DFT results

We ran TASK on r2SCAN geometries on InGaZnO₄ (space group R3m) doped with 1.4×10²¹ cm⁻³ Sc on 11.1% of the Zn sites (Ga and Zn ordered into separate layers, periodic impurities in the neutral charge state, lattice vectors from r2SCAN before doping, SOC off) (remark: not checked against measurements) and found that its average energy above the valence band maximum of the Sc d level in the conduction band is 5.97 eV, its E_bottom(Sc d level in CB) − EV is 5.78 eV, its Sc d-level top in the CB (relative to VBM) is 6.14 eV, its degree of filling of the Sc d-derived band lying in the conduction band is 0.0 % and its Sc-projected weight of the Sc d resonance in the conduction band is 69 %.
When GaAs (F-43m) with Sc on 6.25% of the Ga sites (1.4×10²¹ cm⁻³) (periodic array of neutral dopants, at the undoped r2SCAN lattice, no spin-orbit coupling) is calculated with TASK on r2SCAN geometries (remark: not checked against measurements), the average energy above the valence band maximum of the Sc d level in the conduction band is 3.02 eV, the E_bottom(Sc d level in CB) − EV is 2.07 eV, the Sc d-level top in the CB (relative to VBM) is 4.60 eV, the degree of filling of the Sc d-derived band lying in the conduction band is 0.0 % and the Sc-projected weight of the Sc d resonance in the conduction band is 48 %.